Relaxed structures from a DFT study of the etch step (*O)SiF3 + HF(g) + NH3(g) → *OH + NH3(g) + SiF4(g) (HF breaking the last Si-O back bond, with NH3 as the proton's relay; once the site has reacted with 2 HF) on amorphous SiO2 with 4.1 F per nm²

They can include metastable forms, forms that only their symmetry keeps from distorting, and reference structures, such as a clean host or a free molecule. Many lattices were held, and may come from another functional. Learned potentials proposed many of the starting structures, and made any amorphous part.

A slab (8 F, 8 H, 54 O and 29 Si atoms), relaxed in r2SCAN+rVV10 with the first 34 atoms held:
99
Lattice="12.0481 0 0 -0.1842 12.0409 0 0 0 25" pbc="T T F"
H 6.495 8.504 6
H 1.397 2.37 6.221
H 5.891 4.253 6.189
H 11.44 11.547 6.235
O 0.269 11.591 6.618
O 0.771 2.226 6.933
O 8.161 3.645 7.092
H 10.633 4.226 7.212
Si 6.606 3.958 7.436
Si 6.571 8.685 7.449
Si 0.771 0.764 7.654
O 7.192 10.182 7.744
H 2.94 4.14 7.884
Si 9.444 3.98 8.027
O 5.941 2.668 8.148
O 7.549 7.546 8.092
O 5.076 8.57 8.086
O 2.237 0.405 8.21
O 6.488 5.182 8.481
O 9.145 0.083 8.704
O 11.695 0.874 8.784
O 9.067 5.368 8.81
O 3.884 10.753 8.875
O 9.703 2.679 8.951
Si 7.654 6.183 8.968
Si 7.948 10.878 9.001
Si 3.326 0.06 9.347
Si 10.2 1.178 9.301
Si 4.285 9.267 9.312
O 8.806 9.659 9.647
O 2.968 8.441 9.835
O 6.863 11.426 10.101
O 5.329 9.28 10.562
O 2.308 11.819 10.685
Si 2.941 4.271 9.351
O 2.967 5.869 9.497
Si 5.337 2.522 9.636
O 4.483 1.149 9.662
O 4.314 3.708 10.003
O 1.71 3.578 10.177
O 7.362 6.456 10.538
O 6.604 2.684 10.631
Si 2.858 7.025 10.591
O 10.246 1.031 10.903
Si 9.282 9.535 11.197
O 1.44 6.803 11.346
O 10.833 9.885 11.389
O 4.158 7.038 11.577
Si 1.269 3.249 11.719
Si 7.159 11.54 11.711
O 11.707 3.066 11.772
O 9.004 8.056 11.767
Si 7.536 2.558 11.941
O 9.049 3.14 11.888
Si 4.984 8.41 11.921
Si 10.378 2.183 12.045
Si 7.692 7.136 11.962
O 8.411 10.594 12.05
Si 2.044 0.272 12.149
O 7.703 0.986 12.184
O 2.01 1.894 12.232
O 0.359 11.777 12.311
O 6.426 7.997 12.507
O 1.669 4.532 12.653
Si 11.63 10.419 12.69
Si 1.212 6.086 12.786
O 5.99 11.13 12.762
O 4.02 9.252 12.9
O 8.022 6.047 13.108
O 0.598 9.226 13.087
F 4.193 3.244 13.216
O 6.782 3.265 13.181
O 2.799 11.617 13.275
O 11.729 6.144 13.35
O 10.41 1.475 13.482
O 2.033 7.052 13.822
O 10.647 10.871 13.894
Si 5.485 3.607 14.019
Si 3.433 10.301 13.989
Si 1.296 8.434 14.325
F 5.426 5.115 14.42
Si 6.134 11.063 14.394
Si 10.719 0.315 14.578
Si 8.314 6.144 14.689
F 7.121 9.899 14.761
Si 11.333 6.569 14.88
O 2.375 9.48 14.918
O 4.644 10.795 14.942
O 9.751 6.79 14.989
O 6.971 0.337 15.074
F 0.096 0.635 15.185
H 6.419 1.091 15.318
F 5.473 2.74 15.34
F 8.24 4.685 15.274
O 0.102 7.914 15.303
F 7.244 7.018 15.424
H 8.712 0.353 15.59
O 9.666 0.335 15.774
F 11.749 5.397 15.845
